Computed values

- rutile-type TiO2, (110) film at +0.5% biaxial strain, space group Ima2: DFT (PBEsol) (remark: not checked against measurements) strain energy with respect to the stress-free structure 2.1 meV per formula unit, ⟨σ∥⟩ (tension positive) 2.2 GPa
- perovskite modification of SrTiO3, (001) film at +1% biaxial strain, space group Ima2: r2SCAN+rVV10 (remark: not checked against measurements) strain energy with respect to the stress-free structure 8.6 meV per formula unit, ⟨σ∥⟩ (tension positive) 2.4 GPa